Simulation summary

MnZr deposited on a-Al2O3; r2SCAN (remark: a learned potential made the glass; this method failed a lab check: effective work function on HfO₂); effective work function 3.60 eV